Calculated properties

* ordered Si0.5Ge0.5 (F-43m, No. 216), Ge recoil, single 22.6 eV recoil along [-0.2 -1 -0.57] in a 144-atom cell at 0 K, 4-fold Si coordination, launched 29° from the vector to a bonded neighbour, initial line of flight passing 1.2 Å from the Si atom 2.1 Å ahead: PBEsol on r2SCAN geometries (remark: not checked against measurements) excess energy of the relaxed damaged cell over the undamaged cell 5.49 eV